ordered PbS0.5Te0.5 (space group P3m1), (11-20)-oriented surface, 6.5 Å thick film by HSE06@PBE → valence band maximum below the vacuum level 4.90 eV
tetragonal ZrO2, (101)-oriented surface, 11.8 Å thick film by r2SCAN+D3(BJ) → valence band maximum below the vacuum level 7.07 eV
ordered GeAs0.5P0.5, two-dimensional (2D) nanosheet by r2SCAN → valence band maximum below the vacuum level 5.66 eV
Al5GaP2As4 (space group Cm), (010)-oriented surface, 18.0 Å thick film by PBE → valence band maximum below the vacuum level 5.29 eV